First-principles data

* a free-standing (110) film of 6 cation layers cut from rutile (P42/mnm) SnO2, 2×1 cell, bare, doped with 1 Ge for Sn per 43 Å² cell, dopants in the outermost cation layer: LDA on r²SCAN+rVV10 geometries (remark: not checked against measurements) solution energy (taking up rutile GeO2 and giving off rutile SnO2) 0.519 eV per Ge, doping-induced change in the vacuum level difference (dopant-side surface minus opposite surface) 0.21 eV